Simulation summary

- the gas-phase ligand exchange WH3Cl3 + AlH3 → WH4Cl2 + AlH2Cl: ωB97X-D3(BJ) reacting W-Cl bond length in reactant 1 2.26 angstrom, BO_Mayer(W–Cl) of the reacting bond in reactant 1 1.15, net charge on the W atom in reactant 1 by Hirshfeld partitioning 0.44 e, length of the aluminum–hydrogen bond that reacts in the second reactant 1.59 angstrom, Al-H Mayer BO (reacting bond, reactant 2) 0.95, charge on the aluminum centre in the second reactant by Hirshfeld partitioning 0.49 e
- ligand-transfer intermediate in the gas-phase reaction WO2Cl2 + In(CH3)3 → WO2(CH3)Cl + In(CH3)2Cl, S = 0, its only reacting bonds being the original W–Cl and the newly formed W–C: ωB97X-D3(BJ) r(W–Cl) of the scissile bond 2.33 angstrom, W-Cl MBO (bond broken on reaction) 1.00, r(In–C) of the scissile bond 2.84 angstrom, In-C MBO (bond broken on reaction) 0.14, W–C separation for the bond created by the reaction 2.22 angstrom, Mayer bond index of the W-C bond that the reaction creates 0.92
- transition state for the gas-phase ligand-exchange reaction W(CH3)3Cl3 + Al(CH3)3 → W(CH3)4Cl2 + Al(CH3)2Cl, along the singlet reaction coordinate: ωB97X-D3(BJ) distance between the W and Cl atoms of the bond being broken 2.46 angstrom, order of the breaking tungsten-chlorine bond from Mayer analysis 0.67, distance between the Al and C atoms of the bond being broken 1.99 angstrom, order of the breaking aluminum-carbon bond from Mayer analysis 0.89, d(W–C) of the forming bond 3.23 angstrom, forming-bond W-C Mayer BO 0.20
- gas-phase formation of W(NH2)4Cl2 and HCl from W(NH2)3Cl3 and NH3 by protonolysis: ωB97X-D3(BJ) reacting W-Cl bond length in reactant 1 2.35 angstrom, BO_Mayer(W–Cl) of the reacting bond in reactant 1 0.97, net charge on the W atom in reactant 1 by Hirshfeld partitioning 0.64 e, length of the hydrogen–nitrogen bond that reacts in the second reactant 1.01 angstrom, H-N Mayer BO (reacting bond, reactant 2) 1.00
- the gas-phase protolysis WH3Cl3 + H2 → WH4Cl2 + HCl: ωB97X-D3(BJ) reacting W-Cl bond length in reactant 1 2.26 angstrom, BO_Mayer(W–Cl) of the reacting bond in reactant 1 1.15, net charge on the W atom in reactant 1 by Hirshfeld partitioning 0.44 e, reactive hydrogen–hydrogen bond length in the second reactant 0.76 angstrom, H–H Mayer BO (reacting bond of reactant 2) 1.00
- the transition state of the gas-phase protolysis WO(NH2)2Cl2 + NH3 → WO(NH2)3Cl + HCl, singlet path: ωB97X-D3(BJ) distance between the W and Cl atoms of the bond being broken 3.71 angstrom, order of the breaking tungsten-chlorine bond from Mayer analysis 0.11, distance between the H and N atoms of the bond being broken 1.46 angstrom, order of the breaking hydrogen-nitrogen bond from Mayer analysis 0.27, d(W–N) of the forming bond 2.07 angstrom, forming-bond W-N Mayer BO 0.83
- pre-reaction complex of the gas-phase protonolysis WOCl4 + HN(CH3)2 → WO(N(CH3)2)Cl3 + HCl, in the singlet electronic state: ωB97X-D3(BJ) r(W–Cl) of the scissile bond 2.32 angstrom, W-Cl MBO (bond broken on reaction) 1.04, r(H–N) of the scissile bond 1.02 angstrom, H-N MBO (bond broken on reaction) 0.94, W–N separation for the bond created by the reaction 2.47 angstrom, Mayer bond index of the W-N bond that the reaction creates 0.30